Task: estimate the HSE06 result for an O vacancy near the Al2O3/Ga-terminated GaAs(001) interface (1.3 Å into the amorphous Al2O3 from interface 2, the lower cation-terminated (001) face of GaAs against Al2O3, at a site bonded to 2 Al + 1 Ga) (remark: one site in one model; shallow levels aren't counted; a lower structure may be missing).
Answer: stable charge with the Fermi level at the VBM of GaAs 2 e and stable charge with the Fermi level at the CBM of GaAs 0.00 e